DFT results

Calculations on CH3OH* → CH3O* + H* on Rh(211) precovered with 2.8 CH2CHCH2/nm² (in-plane cell area 1.07 nm²) with r2SCAN+rVV10//rev-vdW-DF2 (remark: not checked against measurements; the slab's lower magnetic state isn't used) yield a ΔE_rxn (species adsorbed separately) of -0.33 eV.

With r²SCAN, we obtain for a Ge dangling bond (backed by two Si and one Ge) near the interface of SiO2 on relaxed Si0.25Ge0.75(001) (1.4 Å into the Si0.25Ge0.75 from interface 1, total charge 0, reaction: Ge-H → bare Ge + H in a nearby bond) (remark: one path at one site in one model; the same calculation in HSE06 missed its lab check) a reaction energy (negative = exothermic) of 1.53 eV.

Calculations on the reaction CH3* + H* → CH4(g) (recombinative desorption) at two neighbouring rebonded atoms at a step's foot (Ge-CH3 and Ge-H) on otherwise uncovered (2×1) Si(001) with SB steps in the rebonded configuration (A = 4.73 nm² per surface cell) with RPBE//r2SCAN+rVV10 (remark: not checked against measurements; a structure isn't fully relaxed; the steps were kept buckled, though a level form with spins is lower in some methods) yield a reaction energy, final state = products on the surface before desorption of 0.72 eV.

Calculations on the ligand transfer Cl* + HI → I* + HCl, which hands I to a top Hf atom (originally bonded to 4 O and 3 Cl) on chlorinated monoclinic HfO2(-111), with 9.2 Cl per nm² (1.31 nm² cell) with RPBE//r2SCAN+rVV10 (remark: not checked against measurements; a far lower form of the product probably exists; includes the strain of a crowded layer) yield an energy of the adsorbed product state with respect to the separated reactants of 1.46 eV.